{"formula": "Cu3Au-type Pt3Sn", "xc": "LDA", "electronic density of states near the Fermi level (within about 0.2 eV) [states/eV per atom]": 0.300, "Fermi-surface average of v_F [10⁵ m/s]": 3.150}